DFT results

formula	space group	case	theory	remark	result
YBi3O4Cl4	-	2D sheet	RPBE	doubtful: it includes the strain energy of another functional's geometry	ΔEf -1.6 eV atom⁻¹
thortveitite-type Y2Si2O7(110)	-	slab thickness = 5.4 Å	HSE06@PBE	-	theoretical Eg 5.4 eV
La4HfTi3O14	R-3m	-	DFT (r2SCAN)	-	ΔEf -3.7 eV atom⁻¹
Cu4ICl3	P-43m	-	GFN1-xTB (tight binding)	-	CBM effective mass 0.34 m_e
HfZrTiN3	P3m1	(11-20) surface, 7.8 Å film	optB88-vdW	-	density of states within about 0.2 eV of the Fermi energy 0.526 states/eV per atom
Sb4P3I3	-	2D sheet	DFT-PBE	doubtful	E_vac − E_VBM 5.3 eV
CoPd(10-10)	P-3m1	slab thickness = 6.8 Å	MEAM (force field)	-	E_surf 1.8 J/m^2
CoNiSi2	P21	(100) surface, 13.2 Å film	AM05	-	density of states within about 0.2 eV of the Fermi energy 0.335 states/eV per atom